formula	symmetry	case	functional	remark	result
MgCdO2	R-3m	-	r2SCAN	-	static dielectric constant ε0 14.4
trigonal BFSe	P3m1, trigonal	-	HSE06+BSE	-	Eb (lowest direct exciton) 0.584 eV; lowest dipole-allowed exciton energy 4.483 eV; refractive index n at 589 nm with electron-hole interaction 2.405
hexagonal BaNiO3	P63mc, hexagonal	uniaxial strain ∥ [11-20]: +3%, transverse dimensions constant	PBEsol	-	calculated energy band gap 1.11 eV
Sr3CuAg2As3	R32	at 4 GPa	r2SCAN+D4	-	calculated energy band gap 0.00 eV
tetragonal La2MgNZn	P4/mmm, tetragonal	pressure: 3 GPa	SevenNet-l3i5 (machine-learned potential)	without LO-TO splitting	highest phonon wavenumber at q = 0 (without LO–TO splitting) 455 cm^-1
tetragonal Au2CdSiTe4	I-42m, tetragonal	-	vdW-DF-C09	-	lowest zone-center optical phonon frequency (negative if imaginary) -30.27 cm^-1
trigonal Ag3RbTe2	P-3m1, trigonal	ε_biax = -0.8% in the (0001) plane	MACE-MPA-0 (machine-learned potential)	doubtful: it relaxed to a cell whose proportions differ from the given one's by over 8%	energy relative to the unstrained structure 0.335 meV/atom; direction-averaged in-plane stress σip (positive for tension) -0.177 GPa
rhombohedral AlBiSe3	R3m, rhombohedral	-	PET-OMAD-S+D3(BJ) (machine-learned potential)	-	compression modulus 52 GPa
hexagonal CdMgSSe	P63mc, hexagonal	-	PBEsol	-	calculated lowest direct bandgap 1.306 eV
VP4	C2/c	-2.4% biaxial strain in the (100) plane	HISS	without LO-TO splitting	highest phonon wavenumber at q = 0 (without LO–TO splitting) 549 cm^-1
cubic BHf3In	Pm-3m, cubic	-	LDA	-	lowest zone-center optical phonon frequency (negative if imaginary) 118.2 cm^-1
trigonal Ga3InSTe3	P3m1, trigonal	biaxially strained by +2% in the (0001) plane, cell otherwise fixed	PET-OMAD-S+D3(BJ) (machine-learned potential)	without LO-TO splitting	highest phonon wavenumber at q = 0 (without LO–TO splitting) 281 cm^-1
LuGa3Al2	P-3m1	-	PBEsol	-	DOS near EF (about ±0.2 eV) 0.211 states/eV per atom; VRH shear modulus G 46.42 GPa; polycrystalline Young's modulus (Hill) 116.4 GPa; elastic constant C11 145.3 GPa; elastic constant C12 67.75 GPa; elastic constant C13 35.33 GPa
tetragonal Ag3CuS4Tl4	I-42m, tetragonal	-	HSE06	-	calculated energy band gap 1.07 eV
SrCaWMoO8	I-4	-	PET-OMat-S (machine-learned potential)	-	volume per atom 14.4 Å^3/atom
GaAl2P3	I-4m2	at 0.5 GPa	PBEsol	-	lowest zone-center optical phonon frequency (negative if imaginary) 106.4 cm^-1; direction-averaged lattice contribution to the thermal conductivity at 300 K 39.58 W m⁻¹ K⁻¹; basal-plane (⊥ c) lattice thermal conductivity at T = 300 K 44.03 W m⁻¹ K⁻¹; orientation-averaged phonon thermal conductivity at 300 K for isotopically pure material 40.39 W m⁻¹ K⁻¹
Ca2Li2SeTeF2	P4mm	-	HISS	-	elastic constant C13 30.87 GPa; elastic constant C33 80.61 GPa; elastic constant C44 26.16 GPa; Poisson's ratio (Voigt–Reuss–Hill average) 0.261; longitudinal sound velocity vl (polycrystalline) 4.830 km/s; transverse elastic wave velocity in the polycrystal 2.748 km/s
CsK2Nb3O9	P3m1	-	PBEsol	doubtful: the cell and its end members may not have kept one structure	ΔE_mix vs. R3m KNbO3 and R3m CsNbO3 15.47 meV/atom
tetragonal AgHf2Pd3	P4mm, tetragonal	-	BEEF-vdW	-	compression modulus 140 GPa
tetragonal CuRhSi2Zr	I-4m2, tetragonal	-	revTPSS	-	volume per atom 14.5 Å^3/atom
Na2K	P63/mmc	-	PET-OMAD-S (machine-learned potential)	without LO-TO splitting	highest phonon wavenumber at q = 0 (without LO–TO splitting) 138 cm^-1
KMnSe2	I-4m2	-	PBEsol+DMFT	-	largest persistent d-electron local moment in the paramagnet 3.926 μ_B; largest instantaneous d-shell moment m_inst 4.068 μ_B
rhombohedral Ta2V2W3	R-3m, rhombohedral	-	r2SCAN	-	phonon-limited basal-plane resistivity at 300 K 12.04 uOhm cm; c-axis ρe-ph at 300 K 12.79 uOhm cm; electron-phonon coupling constant λ 0.563; average distance an electron travels between collisions at 300 K 5.814 nm
orthorhombic NbNi6Ta	Cmmm, orthorhombic	-	PET-OMAD-S (machine-learned potential)	-	compression modulus 218 GPa